Computed values

Task: estimate the r²SCAN result for an O atom (neighbours Ga at 1.86 Å (which has 4 O), Zn at 2.03 Å (5 O), Zn at 2.05 Å (4 O), In at 2.21 Å (5 O); 2.35 Å from the defect) at interstitial H (charge -1; as H on metal; nearest metals Zn at 1.7 Å, In at 1.8 Å, Zn at 2.8 Å, In at 2.8 Å and Ga at 2.9 Å) in amorphous-phase InGaZnO4 (remark: such values missed their lab check; a learned potential made the glass; usually not the lowest form at this charge; the sign means little, as η is near 1).
Answer: quadrupole coupling C_Q of ¹⁷O 1.25 MHz and field-gradient asymmetry η 0.85

Task: estimate the r²SCAN with semicore states result for an O atom (bonded to 2 Ga and 1 Zn at 1.82 to 2.01 Å) in amorphous In-Ga-Zn oxide (In:Ga:Zn = 1:1:2) (defect-free, quenched sample 6) (remark: such values missed their lab check; a learned potential made the glass).
Answer: quadrupole coupling C_Q of ¹⁷O 5.15 MHz

Q: What does r²SCAN give for an O atom (bonded to 2 Ga and 1 Zn at 1.85 to 1.99 Å) in amorphous In-Ga-Zn oxide (In:Ga:Zn = 4:1:1) (defect-free, quenched sample 1) (remark: such values missed their lab check; a learned potential made the glass)?
A: The quadrupole coupling C_Q of ¹⁷O is 5.47 MHz and the field-gradient asymmetry η is 0.38.